Relaxed structures from a DFT study of interstitial C near the interface of nitrided SiO2 on 4H-SiC(11-20)

They can include metastable forms and reference structures, such as a clean host or a free molecule. Learned potentials proposed many of the starting structures, and made any amorphous part.

A periodic cell (C69H4N12O60Si107, charge +3, net moment 1 μB), relaxed in r2SCAN:
252
Lattice="10.6618 0 0 0 10.0772 0 0.2082 1.0451 27.3764" pbc="T T T"
C 2.72 2.142 0.536
Si 2.632 0.182 0.554
Si 0.945 2.886 0.591
Si 9.943 5.398 0.641
Si 8.014 0.412 0.69
Si 6.266 2.867 0.745
Si 4.589 5.302 0.729
Si 6.197 7.831 0.674
Si 0.929 7.857 0.727
C 6.298 9.704 0.681
N 0.867 4.649 0.834
N 1.003 9.617 0.836
N 7.847 2.163 0.899
N 6.21 4.618 0.878
N 4.626 7.049 0.898
N 10.01 7.145 0.89
Si 0.066 0.255 2.133
C 0.038 2.144 2.115
Si 8.905 2.789 2.148
C 8.94 4.679 2.111
Si 1.82 5.288 2.144
C 7.201 7.186 2.138
Si 8.973 7.815 2.148
C 3.611 9.673 2.112
C 8.956 9.712 2.142
Si 5.371 0.277 2.169
C 5.341 2.159 2.225
Si 3.576 2.753 2.159
C 3.58 4.654 2.19
Si 7.17 5.302 2.157
C 1.87 7.164 2.2
Si 3.643 7.772 2.173
Si 2.721 0.23 3.681
Si 8.059 0.253 3.704
C 2.692 2.13 3.71
C 8.049 2.153 3.732
Si 0.921 2.75 3.688
Si 6.259 2.772 3.732
C 0.937 4.657 3.746
C 6.284 4.666 3.722
Si 4.524 5.292 3.695
Si 9.812 5.306 3.695
C 4.517 7.19 3.749
C 9.826 7.198 3.739
Si 0.944 7.824 3.7
Si 6.297 7.817 3.702
C 0.937 9.697 3.713
C 6.278 9.704 3.714
Si 1.996 5.403 5.062
C 10.675 2.087 5.223
Si 3.595 2.753 5.245
C 8.879 4.647 5.223
Si 10.7 10.272 5.239
Si 5.401 0.257 5.257
C 5.376 2.151 5.283
Si 8.902 2.747 5.263
C 3.666 4.651 5.256
Si 7.112 5.299 5.251
C 1.853 7.238 5.253
C 7.16 7.187 5.267
Si 3.648 7.838 5.271
Si 8.931 7.808 5.26
C 3.617 9.712 5.255
C 8.927 9.685 5.27
C 2.699 2.147 6.819
C 8.042 2.144 6.828
Si 0.87 2.439 6.809
Si 6.26 2.772 6.819
C 0.43 4.277 6.812
C 6.276 4.664 6.826
C 1.465 5.003 6.832
Si 4.518 5.303 6.822
Si 9.528 5.319 6.81
C 4.497 7.196 6.829
C 9.821 7.16 6.822
Si 0.948 7.799 6.82
Si 6.279 7.818 6.81
C 0.936 9.691 6.826
C 6.273 9.702 6.811
Si 2.738 10.307 6.81
Si 8.049 10.322 6.814
C 10.682 2.092 8.406
C 5.378 2.155 8.358
Si 8.902 2.745 8.387
Si 3.603 2.763 8.384
C 8.886 4.645 8.404
C 3.676 4.66 8.396
Si 7.116 5.297 8.391
C 1.855 7.247 8.393
C 7.159 7.184 8.354
Si 3.647 7.843 8.38
Si 8.931 7.807 8.375
C 3.616 9.717 8.367
C 8.93 9.685 8.364
Si 5.398 10.339 8.354
Si 10.703 10.276 8.407
Si 2.01 5.415 8.578
C 2.715 2.149 9.926
C 8.036 2.141 9.929
Si 0.941 2.756 9.925
Si 6.259 2.769 9.912
C 0.95 4.66 9.898
C 6.283 4.658 9.933
Si 9.82 5.298 9.921
C 4.514 7.194 9.92
C 9.84 7.187 9.898
Si 0.947 7.831 9.943
Si 6.292 7.821 9.907
C 0.949 9.701 9.948
C 6.276 9.704 9.889
Si 2.73 10.331 9.929
Si 8.051 10.326 9.92
Si 4.536 5.298 9.955
C 5.381 2.16 11.438
C 1.852 7.183 11.437
C 7.183 7.194 11.429
Si 5.402 10.338 11.434
C 10.71 2.151 11.458
Si 3.593 2.777 11.488
Si 8.919 2.758 11.487
C 3.623 4.671 11.458
C 8.941 4.654 11.462
Si 1.835 5.279 11.481
Si 7.162 5.299 11.471
Si 3.639 7.818 11.481
Si 8.967 7.817 11.455
C 3.61 9.71 11.472
C 8.947 9.705 11.453
Si 10.722 10.331 11.509
Si 0.893 2.735 13.046
Si 6.251 2.785 13.006
C 0.939 4.638 13.005
C 6.276 4.674 13.033
Si 4.489 5.305 13.034
Si 9.843 5.292 12.995
C 4.557 7.186 13.031
C 9.895 7.183 12.971
Si 1.002 7.812 13.016
Si 6.326 7.815 13.003
C 6.297 9.704 12.962
Si 8.069 10.318 13.035
Si 2.715 10.356 13.037
C 8.026 2.14 13.057
C 2.673 2.161 13.058
C 0.953 9.694 13.095
N 10.575 2.016 14.34
N 5.228 2.153 14.268
N 3.495 4.638 14.327
N 2.03 7.12 14.252
N 7.335 7.147 14.285
N 9.025 9.586 14.348
Si 5.363 10.47 14.407
Si 3.65 2.885 14.515
Si 1.891 5.386 14.455
Si 7.243 5.384 14.504
Si 3.605 7.839 14.521
Si 8.938 7.827 14.485
C 3.659 9.704 14.505
Si 8.992 2.78 14.576
C 9.004 4.68 14.568
Si 10.617 10.347 14.611
H 3.164 10.056 15.422
O 6.387 10.113 15.583
H 8.405 2.268 15.829
O 6.451 4.931 15.821
O 0.921 5.169 15.751
O 9.659 7.119 15.768
O 4.211 7.313 15.914
O 3.144 2.524 16.018
Si 9.982 5.505 15.966
O 0.456 9.883 16.091
O 4.157 4.676 17.13
Si 6.417 10.017 17.183
Si 5.738 5.044 17.265
O 9.52 5.041 17.428
Si 3.336 3.321 17.455
Si 4.651 7.595 17.457
O 5.145 9.123 17.606
O 7.797 9.333 17.588
Si 0.543 9.967 17.746
O 6.414 1.423 17.758
O 5.854 6.564 17.778
O 0.381 1.447 18.098
O 1.89 3.577 18.086
O 6.416 3.991 18.266
O 1.975 9.442 18.267
O 4.228 2.499 18.529
O 3.42 7.331 18.455
O 10.092 9.126 18.575
Si 5.839 2.554 18.737
Si 0.933 2.649 19.016
Si 9.86 5.006 19.022
Si 8.538 9.264 19.025
O 0.42 6.035 19.315
Si 2.75 8.503 19.351
O 10.309 3.518 19.453
O 7.887 8 19.785
O 8.6 5.47 19.927
O 8.274 10.572 19.948
O 3.965 9.292 20.057
O 6.319 2.305 20.235
O 1.814 2.116 20.251
O 1.778 7.908 20.496
Si 0.655 6.782 20.742
Si 8.424 6.853 20.78
Si 7.218 1.179 20.979
O 9.893 7.391 21.236
Si 4.57 9.763 21.477
O 6.156 10.122 21.467
Si 2.353 1.809 21.728
O 3.75 1.023 21.833
O 1.044 5.7 21.89
O 7.453 6.625 22.041
O 8.068 1.935 22.135
O 1.174 0.953 22.453
O 4.294 8.572 22.537
O 2.636 3.154 22.593
O 9.689 4.101 22.632
O 7.007 4.201 22.935
Si 8.334 3.266 23.028
Si 0.188 5.139 23.147
Si 6.832 5.776 23.284
O 5.299 6.288 23.564
Si 4.944 7.866 23.827
O 10.186 6.349 23.966
O 6.394 8.527 24.046
Si 1.027 10.829 24.045
Si 2.312 3.375 24.157
O 1.205 4.528 24.242
O 10.145 10.699 24.439
O 1.913 9.571 24.508
O 8.598 2.788 24.568
O 7.68 5.971 24.668
O 1.662 2.04 24.806
O 8.895 8.25 25.044
O 7.567 10.52 25.036
O 3.606 3.733 25.055
Si 9.091 6.648 25.082
O 4.028 8.209 25.142
Si 8.907 1.33 25.171
Si 7.441 8.928 25.171
Si 2.863 9.162 25.734
Si 4.045 3.999 26.567
O 9.522 6.119 26.568
O 6.918 8.391 26.613
O 3.399 10.481 26.606
O 9.188 1.329 26.773
O 5.593 3.479 26.812
H 0.391 3.617 26.75
O 4.107 5.627 26.819
O 1.902 8.365 26.785
H 5.974 11.091 27.16

A periodic cell (C69H4N12O60Si107, charge +4), relaxed in r2SCAN:
252
Lattice="10.6618 0 0 0 10.0772 0 0.2082 1.0451 27.3764" pbc="T T T"
Si 2.636 0.185 0.541
C 2.721 2.143 0.531
Si 0.942 2.884 0.582
Si 9.939 5.398 0.632
Si 8.017 0.412 0.684
Si 6.264 2.871 0.735
Si 4.585 5.307 0.72
Si 6.199 7.834 0.665
Si 0.932 7.855 0.718
C 6.298 9.706 0.679
N 0.864 4.646 0.835
N 1.008 9.614 0.843
N 7.842 2.163 0.901
N 6.206 4.62 0.88
N 4.629 7.051 0.899
N 10.014 7.145 0.892
Si 0.066 0.256 2.133
C 0.038 2.143 2.114
Si 8.902 2.792 2.145
C 8.941 4.679 2.111
Si 1.817 5.286 2.142
C 7.2 7.187 2.137
Si 8.975 7.816 2.145
C 3.61 9.674 2.111
C 8.955 9.712 2.142
Si 5.373 0.279 2.166
C 5.343 2.159 2.225
Si 3.573 2.755 2.15
C 3.582 4.655 2.188
Si 7.17 5.306 2.155
C 1.87 7.163 2.201
Si 3.644 7.775 2.168
Si 2.722 0.232 3.681
Si 8.06 0.253 3.704
C 2.695 2.13 3.707
C 8.049 2.152 3.733
Si 0.92 2.751 3.687
Si 6.259 2.774 3.73
C 0.938 4.655 3.745
C 6.285 4.666 3.722
Si 4.523 5.292 3.692
Si 9.812 5.306 3.695
C 4.516 7.19 3.748
C 9.825 7.197 3.739
Si 0.944 7.824 3.7
Si 6.298 7.818 3.7
C 0.937 9.696 3.715
C 6.276 9.704 3.713
Si 1.997 5.402 5.063
C 10.677 2.086 5.222
Si 3.596 2.755 5.244
C 8.881 4.647 5.223
Si 10.7 10.271 5.24
Si 5.401 0.257 5.258
C 5.377 2.15 5.283
Si 8.903 2.748 5.264
C 3.667 4.651 5.255
Si 7.113 5.299 5.252
C 1.852 7.237 5.254
C 7.159 7.187 5.267
Si 3.647 7.838 5.27
Si 8.93 7.808 5.26
C 3.617 9.712 5.255
C 8.926 9.685 5.27
C 2.7 2.146 6.818
C 8.044 2.144 6.829
Si 0.872 2.44 6.81
Si 6.264 2.773 6.819
C 0.431 4.276 6.812
C 6.277 4.664 6.826
C 1.466 5.002 6.832
Si 4.519 5.303 6.822
Si 9.529 5.319 6.811
C 4.496 7.195 6.828
C 9.821 7.16 6.822
Si 0.946 7.8 6.82
Si 6.278 7.818 6.809
C 0.936 9.691 6.826
C 6.273 9.702 6.81
Si 2.738 10.308 6.811
Si 8.048 10.322 6.814
C 10.683 2.091 8.407
C 5.379 2.154 8.357
Si 8.905 2.745 8.387
Si 3.605 2.764 8.383
C 8.886 4.645 8.405
C 3.677 4.659 8.396
Si 7.117 5.296 8.39
C 1.854 7.246 8.394
C 7.158 7.184 8.354
Si 3.646 7.844 8.38
Si 8.929 7.808 8.375
C 3.616 9.717 8.367
C 8.93 9.685 8.363
Si 5.397 10.339 8.354
Si 10.702 10.276 8.407
Si 2.011 5.414 8.579
C 2.716 2.149 9.926
C 8.037 2.14 9.929
Si 0.941 2.758 9.927
Si 6.26 2.77 9.912
C 0.951 4.66 9.9
C 6.285 4.657 9.932
Si 9.82 5.298 9.922
C 4.513 7.193 9.92
C 9.838 7.187 9.898
Si 0.946 7.832 9.944
Si 6.291 7.822 9.906
C 0.948 9.701 9.949
C 6.275 9.704 9.888
Si 2.729 10.332 9.929
Si 8.051 10.326 9.919
Si 4.537 5.298 9.954
C 5.381 2.159 11.437
C 1.851 7.182 11.438
C 7.183 7.193 11.429
Si 5.402 10.338 11.434
C 10.711 2.152 11.46
Si 3.592 2.779 11.49
Si 8.917 2.76 11.49
C 3.623 4.67 11.458
C 8.943 4.654 11.464
Si 1.833 5.281 11.483
Si 7.161 5.3 11.473
Si 3.64 7.819 11.483
Si 8.967 7.819 11.457
C 3.609 9.71 11.473
C 8.947 9.705 11.452
Si 10.722 10.333 11.511
Si 6.248 2.789 13.008
C 0.941 4.639 13.009
C 6.276 4.675 13.032
Si 4.487 5.309 13.036
Si 9.839 5.294 13.001
C 4.556 7.187 13.031
C 9.894 7.183 12.972
Si 1.002 7.816 13.021
Si 6.328 7.818 13.006
C 6.296 9.704 12.961
Si 8.07 10.32 13.039
Si 2.716 10.358 13.04
C 8.026 2.141 13.061
C 2.674 2.162 13.058
Si 0.888 2.738 13.053
C 0.951 9.696 13.096
N 10.571 2.018 14.341
N 5.223 2.153 14.265
N 3.49 4.638 14.325
N 2.033 7.122 14.25
N 7.337 7.149 14.284
N 9.027 9.587 14.346
Si 5.366 10.47 14.412
Si 3.648 2.886 14.528
Si 1.887 5.391 14.464
Si 7.241 5.385 14.511
Si 3.608 7.843 14.53
Si 8.938 7.831 14.496
C 3.659 9.707 14.507
Si 8.989 2.784 14.587
C 9.004 4.683 14.573
Si 10.618 10.35 14.621
H 3.172 10.057 15.43
O 6.396 10.118 15.581
H 8.4 2.27 15.838
O 6.443 4.93 15.82
O 0.918 5.175 15.755
O 9.66 7.122 15.772
O 4.216 7.31 15.912
O 3.142 2.523 16.024
Si 9.978 5.507 15.979
O 0.46 9.879 16.091
O 4.155 4.674 17.124
Si 6.419 10.019 17.187
Si 5.736 5.043 17.271
O 9.512 5.039 17.433
Si 3.333 3.323 17.467
Si 4.653 7.596 17.461
O 5.144 9.125 17.594
O 7.799 9.335 17.587
O 6.408 1.427 17.753
O 5.856 6.564 17.776
Si 0.545 9.967 17.753
O 0.379 1.449 18.088
O 1.884 3.579 18.086
O 6.416 3.99 18.267
O 1.979 9.444 18.268
O 3.417 7.329 18.449
O 4.227 2.503 18.537
O 10.093 9.123 18.574
Si 5.839 2.555 18.743
Si 0.927 2.647 19.015
Si 9.854 5.003 19.03
Si 8.539 9.262 19.028
O 0.415 6.032 19.316
Si 2.75 8.501 19.353
O 10.302 3.513 19.453
O 7.886 7.997 19.782
O 8.594 5.468 19.932
O 8.277 10.571 19.947
O 3.972 9.283 20.053
O 1.81 2.108 20.244
O 6.323 2.303 20.238
O 1.776 7.906 20.494
Si 0.654 6.781 20.742
Si 8.422 6.853 20.782
Si 7.221 1.175 20.982
O 9.892 7.389 21.238
Si 4.572 9.76 21.473
O 6.158 10.118 21.467
Si 2.353 1.804 21.72
O 3.749 1.02 21.825
O 1.045 5.698 21.889
O 7.452 6.627 22.044
O 8.069 1.929 22.141
O 1.174 0.949 22.45
O 4.292 8.573 22.538
O 2.633 3.15 22.585
O 9.689 4.099 22.631
O 7.006 4.198 22.936
Si 8.334 3.264 23.026
Si 0.189 5.135 23.144
Si 6.83 5.772 23.282
O 5.299 6.286 23.567
Si 4.947 7.864 23.822
O 10.19 6.345 23.967
O 6.395 8.53 24.045
Si 1.029 10.826 24.039
Si 2.311 3.37 24.146
O 1.203 4.522 24.241
O 10.148 10.696 24.444
O 1.911 9.566 24.508
O 8.6 2.789 24.57
O 7.678 5.97 24.669
O 1.669 2.034 24.804
O 3.606 3.732 25.047
O 8.899 8.248 25.046
Si 9.089 6.646 25.073
O 4.035 8.206 25.145
O 7.57 10.52 25.052
Si 8.911 1.332 25.168
Si 7.445 8.926 25.166
Si 2.867 9.157 25.724
Si 4.044 4.003 26.552
O 9.515 6.118 26.567
O 6.922 8.388 26.611
O 3.401 10.478 26.604
H 0.386 3.615 26.743
O 9.198 1.337 26.776
O 5.591 3.481 26.809
O 4.104 5.629 26.815
O 1.91 8.361 26.785
H 5.983 11.091 27.151

A periodic cell (C69H4N12O60Si107, charge +2), relaxed in r2SCAN:
252
Lattice="10.6618 0 0 0 10.0772 0 0.2082 1.0451 27.3764" pbc="T T T"
C 2.715 2.138 0.536
Si 2.626 0.178 0.56
Si 0.936 2.878 0.59
Si 9.927 5.399 0.627
Si 8.007 0.411 0.692
Si 6.26 2.863 0.75
Si 4.582 5.298 0.73
Si 6.189 7.83 0.674
Si 0.917 7.861 0.725
C 6.292 9.702 0.68
N 0.855 4.648 0.788
N 0.993 9.62 0.831
N 7.843 2.161 0.896
N 6.2 4.615 0.87
N 4.617 7.046 0.888
N 9.997 7.146 0.878
Si 0.061 0.256 2.135
C 0.033 2.143 2.118
Si 8.901 2.79 2.148
C 8.918 4.681 2.091
Si 1.811 5.289 2.096
C 7.192 7.185 2.132
Si 8.963 7.816 2.143
C 3.608 9.67 2.11
C 8.952 9.714 2.138
Si 5.367 0.275 2.171
C 5.34 2.157 2.226
Si 3.574 2.75 2.163
C 3.567 4.652 2.183
Si 7.149 5.3 2.156
C 1.859 7.168 2.186
Si 3.636 7.767 2.171
Si 2.72 0.226 3.684
Si 8.061 0.264 3.704
C 2.692 2.127 3.711
C 8.063 2.165 3.738
Si 0.921 2.75 3.691
Si 6.262 2.772 3.737
C 0.91 4.65 3.651
C 6.258 4.666 3.724
Si 4.488 5.284 3.712
Si 9.789 5.307 3.666
C 4.508 7.182 3.742
C 9.818 7.202 3.731
Si 0.937 7.83 3.698
Si 6.289 7.814 3.701
C 0.931 9.71 3.717
C 6.28 9.705 3.712
Si 1.903 5.399 5.003
C 8.874 4.657 5.213
Si 7.1 5.296 5.25
C 1.848 7.233 5.243
Si 8.921 7.836 5.246
C 3.623 9.692 5.247
Si 0.052 0.223 5.259
Si 5.403 0.25 5.258
C 0.058 2.142 5.284
C 5.38 2.148 5.279
Si 3.597 2.744 5.25
Si 8.922 2.76 5.283
C 3.58 4.651 5.276
C 7.157 7.188 5.259
Si 3.646 7.82 5.267
C 8.934 9.71 5.264
C 0.679 4.989 6.365
C 2.776 2.08 6.826
C 8.047 2.143 6.828
Si 6.264 2.763 6.822
C 6.261 4.656 6.819
Si 4.489 5.293 6.824
Si 9.555 5.405 6.755
C 4.495 7.181 6.822
C 9.793 7.236 6.814
Si 0.948 7.787 6.819
Si 6.278 7.807 6.81
C 0.952 9.681 6.832
C 6.277 9.693 6.809
Si 2.762 10.263 6.816
Si 8.051 10.324 6.818
Si 0.974 2.436 6.874
C 1.202 4.273 7.268
C 8.949 4.652 8.344
C 5.401 2.131 8.366
C 10.699 2.08 8.415
Si 3.636 2.732 8.398
Si 8.928 2.748 8.373
C 3.676 4.634 8.4
Si 7.143 5.284 8.375
C 1.843 7.147 8.366
C 7.161 7.175 8.35
Si 3.635 7.794 8.381
Si 8.924 7.817 8.387
C 3.622 9.674 8.374
C 8.932 9.689 8.367
Si 5.404 10.313 8.363
Si 10.711 10.262 8.413
Si 1.98 5.306 8.635
C 2.723 2.126 9.928
C 8.057 2.14 9.921
Si 6.28 2.754 9.916
C 6.302 4.644 9.92
Si 9.823 5.285 9.924
C 4.518 7.172 9.92
C 9.84 7.173 9.895
Si 0.956 7.788 9.928
Si 6.294 7.802 9.909
C 0.957 9.668 9.944
C 6.286 9.688 9.892
Si 2.735 10.302 9.934
Si 8.06 10.321 9.926
Si 0.943 2.724 9.959
C 0.937 4.625 9.985
Si 4.549 5.281 9.956
C 5.393 2.144 11.437
C 1.857 7.165 11.438
C 7.186 7.179 11.429
Si 5.408 10.319 11.438
C 10.714 2.117 11.474
Si 8.931 2.742 11.491
Si 3.606 2.756 11.492
C 8.941 4.638 11.459
C 3.633 4.651 11.462
Si 1.849 5.264 11.521
Si 7.17 5.285 11.472
Si 3.641 7.796 11.48
Si 8.97 7.799 11.454
C 3.619 9.691 11.472
C 8.948 9.689 11.455
Si 10.725 10.297 11.514
Si 6.263 2.768 13.006
C 0.939 4.616 13.027
C 6.28 4.658 13.034
Si 4.498 5.288 13.038
Si 9.853 5.281 12.993
C 4.562 7.17 13.032
C 9.896 7.168 12.974
Si 1.002 7.786 13.009
Si 6.327 7.796 13.001
C 6.301 9.689 12.966
Si 2.715 10.333 13.036
Si 8.076 10.296 13.038
C 2.679 2.141 13.06
C 8.031 2.124 13.056
Si 0.902 2.712 13.056
C 0.96 9.672 13.098
N 10.58 1.996 14.35
N 5.235 2.138 14.269
N 3.503 4.622 14.335
N 2.026 7.101 14.257
N 7.332 7.133 14.287
N 9.018 9.575 14.359
Si 5.36 10.451 14.4
Si 3.658 2.869 14.506
Si 1.895 5.37 14.465
Si 7.249 5.375 14.498
Si 3.602 7.82 14.511
Si 8.941 7.815 14.466
C 3.661 9.684 14.503
Si 8.998 2.763 14.57
C 9.006 4.665 14.566
Si 10.606 10.321 14.598
H 3.153 10.039 15.412
O 6.373 10.105 15.589
H 8.405 2.261 15.826
O 6.456 4.918 15.821
O 0.924 5.156 15.766
O 9.654 7.106 15.763
O 4.204 7.302 15.917
O 3.153 2.509 16.017
Si 9.982 5.496 15.954
O 0.454 9.868 16.09
O 4.158 4.669 17.137
Si 6.411 10.007 17.18
Si 5.741 5.035 17.256
Si 3.338 3.31 17.445
O 9.517 5.035 17.424
Si 4.65 7.583 17.451
O 5.148 9.109 17.621
O 7.795 9.331 17.59
Si 0.538 9.957 17.734
O 6.411 1.408 17.773
O 5.852 6.553 17.78
O 0.38 1.436 18.102
O 1.892 3.567 18.082
O 6.415 3.983 18.266
O 1.97 9.433 18.265
O 4.224 2.493 18.532
O 3.425 7.323 18.464
O 10.092 9.123 18.581
Si 5.835 2.549 18.735
Si 0.933 2.644 19.008
Si 9.86 5.001 19.009
Si 8.536 9.262 19.021
O 0.419 6.031 19.311
Si 2.747 8.499 19.346
O 10.313 3.515 19.451
O 7.885 7.998 19.784
O 8.603 5.465 19.924
O 8.271 10.566 19.953
O 3.952 9.3 20.058
O 6.313 2.306 20.238
O 1.813 2.118 20.251
O 1.777 7.902 20.496
Si 0.653 6.779 20.736
Si 8.423 6.848 20.771
Si 7.212 1.178 20.976
O 9.891 7.386 21.234
Si 4.56 9.766 21.475
O 6.147 10.123 21.468
Si 2.347 1.813 21.728
O 3.742 1.026 21.842
O 1.039 5.697 21.887
O 7.447 6.621 22.03
O 8.061 1.934 22.135
O 1.165 0.96 22.452
O 4.284 8.572 22.533
O 2.629 3.157 22.596
O 9.681 4.101 22.631
O 6.997 4.2 22.928
Si 8.326 3.266 23.025
Si 0.18 5.14 23.143
Si 6.822 5.776 23.274
O 5.289 6.289 23.553
Si 4.931 7.866 23.823
O 10.175 6.352 23.956
O 6.38 8.527 24.043
Si 1.018 10.834 24.043
Si 2.305 3.379 24.16
O 1.197 4.533 24.24
O 10.135 10.702 24.435
O 1.909 9.578 24.5
O 8.589 2.79 24.565
O 7.669 5.974 24.656
O 1.65 2.045 24.804
O 8.881 8.254 25.027
O 7.555 10.523 25.02
O 3.598 3.733 25.057
Si 9.078 6.652 25.071
O 4.012 8.207 25.135
Si 8.895 1.331 25.17
Si 7.428 8.931 25.167
Si 2.851 9.165 25.734
Si 4.038 3.996 26.573
O 9.502 6.122 26.553
O 6.911 8.396 26.607
O 3.389 10.482 26.603
O 9.174 1.323 26.767
O 5.587 3.477 26.811
H 0.382 3.586 26.755
O 4.1 5.624 26.816
O 1.882 8.37 26.774
H 5.965 11.092 27.162
